CCCHCH(O)CH ring adsorbed on Ir(100) by r2SCAN+rVV10//rev-vdW-DF2 (remark: the same calculation in rev-vdW-DF2 missed its lab check) => formation energy (against H2O(g), CH4(g) and H2(g)) 5.99 eV